Simulation summary

[HISS] interstitial C near the SiO₂/4H-SiC interfaces on both polar faces, 2.1 Å into the amorphous SiO2 from interface 1, the Si face, (0001), of 4H-SiC against SiO2, bonded to 1 O at charge +2, bonded to 1 H + 1 O + 1 Si at charge -1, Fermi level at the VBM of 4H-SiC, against graphite (remark: one site in one model; the defect moves or rebonds away from this site; not checked against measurements): formation energy (charge 0) = 2.80 eV, formation energy (charge -1) = 6.91 eV
[HSE06] MgO (space group Fm-3m), vanadium (V, which isn't a vacancy) on Mg's site: distance from the V atom to its nearest neighbour, O (charge 0) = 2.14 Å, displacement of the V atom from the lattice site (charge 0) = 0.00 Å
[r2SCAN+rVV10] a-Ta₂O₅ (4.7 OH/nm²), reaction Ru(tmm)(CO)3 → Ru(tmm)(CO)2* + CO (Ru(tmm)(CO)3 = tricarbonyl(trimethylenemethane)ruthenium) at a full inhibitor layer of trimethoxy(propyl)silane (bound by Si(nPr)(OMe)3 + H* → SiC5H13O2* + CH4O; 1.6 per nm²), lateral cell area: 1.27 nm² (remark: an unconfirmed saddle; one patch of a glass that a learned potential made; the slab has a lower form): reacting Ru-O distance at the transition state = 2.71 Å, reacting Ru-C distance at the transition state = 2.65 Å
[DD-PBE0] interstitial N₂ molecule in 2:3:1 amorphous In-Ga-Zn oxide (ratio In:Ga:Zn), site beside a cavity, molecular N₂ when q = 0, no metal–N bond at either end, n-type limit with EF at the CBM, vs. N₂ gas (remark: a learned potential made the glass; not checked against measurements; without dispersion; one site in one model): formation energy (charge 0) = 1.39 eV
[collision-limit rate theory on PBE0-D3(BJ)//ωB97X-D3(BJ)] gas-phase ligand exchange Ni(CH2CHCH2)Cp + AlI3 → NiCpI + Al(CH2CHCH2)I2 (remark: not checked against measurements; no saddle was found, and the real rate may be far lower; needs a change of spin, so may be far slower): log10 of an upper bound on the rate constant in cm³ molecule⁻¹ s⁻¹ (100 °C, triplet path, high-pressure limit) = -11.6, log10 of an upper bound on the rate constant in cm³ molecule⁻¹ s⁻¹ (200 °C, triplet path, high-pressure limit) = -10.9, log10 of an upper bound on the rate constant in cm³ molecule⁻¹ s⁻¹ (300 °C, triplet path, high-pressure limit) = -10.4, log10 of an upper bound on the rate constant in cm³ molecule⁻¹ s⁻¹ (400 °C, triplet path, high-pressure limit) = -10.1
[a mean-field microkinetic model on optB88-vdW//rev-vdW-DF2 (worse than guessing on published processes)] ABC-type thermal ALD of Ru on Ru(0001) (A = RuOF₄, B = HI, C = H₂), doses: 10 Pa for 2 s then 100 Pa for 10 s then 100 Pa for 10 s, with 5 s purges (remark: this model missed its lab check; depends on steps whose barriers are unknown; self-limited growth): net Ru growth per cycle (400 °C) = 0.69 atoms/nm²
[r2SCAN] zircon-type HfSiO₄, Ge(Hf): distance from the Ge atom to its nearest neighbour, O (charge +1) = 1.91 Å, displacement of the Ge atom from the lattice site (charge +1) = 0.37 Å, distance from the Ge atom to its nearest neighbour, O (charge 0) = 1.95 Å, displacement of the Ge atom from the lattice site (charge 0) = 0.25 Å, distance from the Ge atom to its nearest neighbour, O (charge -2) = 2.21 Å, displacement of the Ge atom from the lattice site (charge -2) = 0.01 Å
[PBEsol] ZrAl₃ (space group I4/mmm, tetragonal), O atoms dispersed at random in the lattice interstices, D023 phase, concentration of 12.0 per 100 lattice sites: root-mean-square displacement of the atoms from their lattice sites = 0.13 Å, largest principal strain against the perfect crystal at equal volume (in any cell, uncertain by up to 2 points) = 2.4 %, mean number of Al neighbors of an interstitial = 3, mean number of Zr neighbors of an interstitial = 0.9
[PBEsol] CuLuSi (space group P6₃/mmc, hexagonal), geometry optimized at the r²SCAN level: product ρλ of resistivity and mean free path (constant mean free path, along a) = 18.1 ×10⁻¹⁶ Ω m², product ρλ of resistivity and mean free path (constant mean free path, along c) = 26.0 ×10⁻¹⁶ Ω m², product ρλ of resistivity and mean free path (constant mean free path, from the conductivity's mean over directions) = 20.1 ×10⁻¹⁶ Ω m²
[PBEsol ΔSCF on r2SCAN+rVV10 geometries] hydroxylated wurtzite ZnO(0001), with 5.6 bridging OH per nm², C atom (in CH3; bonded to 3 H, and to Zn of the surface) of reacted InMe3 (split into C2H6In (on O) and CH3 (on Zn)), coverage 0.92 per nm² (remark: not checked against measurements; the slab has an unscreened polarization field; other products may be lower): core-level C 1s binding-energy shift (relative to C bonded to 3 H and In in gaseous InMe3) = -3.17 eV
[RPBE//rev-vdW-DF2] C₂H₅(ads) on Mo(110), simulation cell of 1.12 nm² in the surface plane (remark: a forced packing, past saturation): mean formation energy per adsorbate (9.8 per nm², against CH4(g) and H2(g)) = 2.81 eV
[transition-state theory on r2SCAN+rVV10] amorphous HfO2 with 6.7 OH per nm², reaction O-H* + TiCl4 → O-TiCl3* + HCl, 1.19 nm² cell, gas at 10 Pa (remark: not checked against measurements; one patch of a glass that a learned potential made): Arrhenius activation energy of desorption of the gaseous product (250 °C) = 0.20 eV, log10 of the prefactor of desorption of the gaseous product in s⁻¹ (250 °C) = 14.6, log10 of the rate constant of desorption of the gaseous product in s⁻¹ (250 °C) = 12.6
[harmonic transition-state theory on r2SCAN+rVV10//rev-vdW-DF2] elementary step HI(ads) + O(ads) → OH(ads) + I(ads) on W(110) (remark: the same calculation in rev-vdW-DF2 missed its lab check on barriers): log10 of the forward rate constant in s⁻¹ (200 °C, per site at unit coverages) = 10.8, log10 of the forward rate constant in s⁻¹ (300 °C, per site at unit coverages) = 11.1, log10 of the forward rate constant in s⁻¹ (400 °C, per site at unit coverages) = 11.4, log10 of the backward rate constant in s⁻¹ (300 °C, per site at unit coverages) = 1.5
[transition-state theory on r2SCAN+rVV10] a-Al₂O₃ (7.2 OH/nm²), reaction O-H* + MoO2Cl2 → O-MoO2Cl* + HCl at a full inhibitor layer of acetic acid (bound by AcOH + OH* → C2H3O2* + H2O; 5.4 per nm²), less one molecule per cell,, cell footprint 1.11 nm², gas pressure set to 10 Pa (remark: not checked against measurements; one patch of a glass that a learned potential made; the reference layer relaxed to a lower form; the slab has a lower form; with estimated vibrations): log10 of the net rate per site in s⁻¹, ignoring competing reactions (250 °C) = -3.1, log10 of the net rate per site in s⁻¹, ignoring competing reactions (400 °C) = -2.6, log10 of the net rate per site in s⁻¹, ignoring competing reactions (550 °C) = -2.2
[harmonic transition-state theory on r2SCAN+rVV10//rev-vdW-DF2] the reaction AlClI3* → AlClI2* + I* on Al/Ni-terminated NiAl(110) (remark: the same calculation in rev-vdW-DF2 missed its lab check on barriers; a pose with a barely broken bond is lower; the saddle has no imaginary mode on a rigid slab): log10 of the backward rate constant in s⁻¹ (300 °C, per site at unit coverages) = 12.2
[r2SCAN + Boltzmann transport with a constant mean free path] LiC6 (space group P6/mmm), r2SCAN structure (remark: this method missed its lab check; so anisotropic that a polycrystal's value can lie far from the mean): ordinary weak-field Hall coefficient at 295 K (negative if electron-like) (field along a) = -3.87 ×10⁻¹⁰ m³/C, ordinary weak-field Hall coefficient at 295 K (negative if electron-like) (field along c) = 0.001 ×10⁻¹⁰ m³/C, ordinary weak-field Hall coefficient at 295 K (negative if electron-like) (averaged over directions) = -2.58 ×10⁻¹⁰ m³/C
[B3LYP-D4/C-PCM] water attack on Si(OH)F₂-F with Si–F bond rupture in aqueous media, microsolvated by 3 additional waters, in pure water, associative channel (remark: this method missed its lab check): Gibbs energy rise at 25 °C (between the two points that set ωB97M-V's barrier) = 17.7 kJ/mol
[optB88-vdW//rev-vdW-DF2] reaction cyclo[C(CH3)CHC(CH3)OSiO]* → SiOC(CH3)(CHC(CH3)(O))* on Rh(111) (remark: the same calculation in rev-vdW-DF2 missed its lab check): activation barrier from the adsorbed reactant = 0.49 eV
[vdW-DF2] C6H5NH2 on clean Al(111), coverage 0.91 × 10¹⁴ cm⁻², molecular state (remark: the same calculation in r2SCAN+rVV10 missed its lab check): adsorption energy (negative if bound) = -0.61 eV
[r2SCAN+rVV10] atomic F on the (110) surface of GaAs whose topmost Ga and As atoms each carry one OH and one H, respectively, adsorbate density 0.74 nm^-2 (remark: a self-trapped state could be lower; the gap nearly closes, so it's sensitive to the cell and method; the surface is metastable, as it has a lower form; at best metastable, as a reacted form is lower in r2SCAN+rVV10; a bond of the surface opens): shortest bond from adsorbate F to surface Ga = 1.81 Å, shortest hydrogen bond (O-H···F, from the surface's H to the acceptor) = 1.86 Å
[a collision-limit estimate on CCSD(T)//PBE0-D3(BJ)] gas-phase reaction AsH2(NHtBu) → AsH2 + NHtBu (remark: not checked against measurements): log10 of an upper bound on the high-pressure rate constant in s⁻¹ (200 °C) = -8.4, log10 of an upper bound on the high-pressure rate constant in s⁻¹ (300 °C) = -3.6, log10 of an upper bound on the high-pressure rate constant in s⁻¹ (400 °C) = -0.3
[LDA] wurtzite ZnO containing 58.3 at.% magnesium relative to total cations, zero stress, one Mg₂₈Zn₂₀O₄₈ SQS supercell, coherent switching path through the planar layered-hexagonal structure (remark: the same calculation in r2SCAN+rVV10 missed its lab check; real films switch at far lower fields): intrinsic coercive field from the path's steepest slope (forward) = 8.4 MV/cm, intrinsic coercive field from the path's steepest slope (backward) = 8.2 MV/cm
[PBEsol on rescaled r2SCAN geometries (VASP)] Si (space group Fd3̄m, cubic), selenium at a substitutional silicon site at the extrinsic stacking fault on the (111) plane, charge state 0, relative to its bulk site (remark: not checked against measurements): site energy (1.2 Å from the fault's middle, in cubic stacking) = -0.058 eV, site energy (2.0 Å from the fault's middle, in hexagonal stacking) = 0.061 eV, site energy (5.1 Å from the fault's middle, in cubic stacking) = -0.089 eV
[PBEsol] NaHg (space group Cmcm), r2SCAN structure, axes c < a < b: ballistic conductance per area (across the (001) plane) = 0.485 ×10¹⁵ S/m², ballistic conductance per area (across the (100) plane) = 0.449 ×10¹⁵ S/m², ballistic conductance per area (across the (010) plane) = 0.284 ×10¹⁵ S/m², ballistic conductance per area (across the (110) plane) = 0.416 ×10¹⁵ S/m², ballistic conductance per area (across the (101) plane) = 0.497 ×10¹⁵ S/m², ballistic conductance per area (across the (011) plane) = 0.458 ×10¹⁵ S/m²
[r2SCAN+rVV10] one Y adatom on unsupported graphene with a divacancy whose 4 edge carbons are replaced in alternation by N and O, adsorbed state, 70-atom supercell of the sheet: work function (on the atom's side) = 4.10 eV
[r2SCAN] amorphous In-Ga-Zn oxide (In:Ga:Zn = 2:1:1), In atom (bonded to 6 O; 2.53 Å from the defect) at interstitial H (charge -1; as a hydroxyl; nearest metals In at 2.5 Å, Zn at 2.5 Å, In at 2.6 Å, In at 2.6 Å and Zn at 2.7 Å) (remark: such values missed their lab check, which had only other elements; a learned potential made the glass; metals trap two of the electrons, and in HSE06 such forms are almost never as stable as charge +1): quadrupole coupling C_Q of ¹¹⁵In = 255 MHz, field-gradient asymmetry η = 0.41
[RPBE + transition-state theory with a kT/h prefactor] a regular Si-O bond near the interface of nitrided SiO2 on Si(001), 0.9 Å into the amorphous SiO2 from interface 1, total charge 0, reaction: among the atoms of Si-O + H2, a step that breaks H-H and forms Si-H and O-H (remark: one path at one site in one model; a more direct path may be much lower; a higher saddle may be missing; not checked against measurements): log10 of the zero-point-corrected forward rate per second (at 125 °C) = -26.8, log10 of the zero-point-corrected forward rate per second (at 400 °C) = -10.3, log10 of the zero-point-corrected reverse rate per second (at 125 °C) = 6.5, log10 of the zero-point-corrected reverse rate per second (at 400 °C) = 9.4
[PBEsol on r2SCAN+rVV10 geometries] O-site co-substituted SrHfO₃ perovskite (1 N + 1 F, 8-f.u. cell), most stable configuration found, fully relaxed, P1 symmetry, pseudocubic a ≤ b ≤ c (remark: not checked against measurements): mean Born effective charge of F along a = -1.24 e, mean Born effective charge of F along b = -1.26 e, mean Born effective charge of F along c = -2.80 e
[r2SCAN+rVV10] trimethylaluminum (TMA) adsorbed on clean RuAl(110), coverage 1.00 × 10¹⁴ cm⁻², molecular state: work function change on adsorption = -0.47 eV
[scalar-relativistic r2SCAN] an isolated pair of neutral Ni and Pt atoms, lowest electronic state found, classical scattering by the repulsive part of the potential, by centre-of-mass energy (remark: not checked against measurements): momentum-transfer cross section (at 100 eV) = 4.25 Å², momentum-transfer cross section (at 300 eV) = 2.77 Å², momentum-transfer cross section (at 1000 eV) = 1.61 Å², momentum-transfer cross section (at 3000 eV) = 0.909 Å²
[r2SCAN ΔSCF on r2SCAN+rVV10 geometries] p(2×2)-O/Ir(111) (0.25 ML, fcc hollow), Cl atom (in Cl4Ta; bonded to Ta, and to Ir of the surface; Cl-Ta 2.79 Å, Cl-surface Ir 2.37 Å) of reacted TaCl5 (split into Cl4Ta (on Ir and O) and Cl (on Ir)), 0.98 nm⁻² coverage (remark: its lab check passed, but had no case like this; other products may be lower): core-level Cl 2p3/2 binding energy (from the Fermi level, calibrated to one measured line) = 197.55 eV
[r2SCAN+rVV10] glassy CaMgSi₂O₆, reaction Mg-O + H2O → Mg-OH + H-O of one molecule with one Mg-O bond, at one 2.02 Å bond picked for a low transition state and for a low product, with the attacked Mg bonded to 5 O, and the leaving O to 1 Si, 1 Mg and 1 Ca at angles of 88° and 118° to the bond, before the molecule comes (remark: a learned potential made the glass): Bader charge of the attacked Mg = 1.68 e, Bader charge of the leaving O = -1.63 e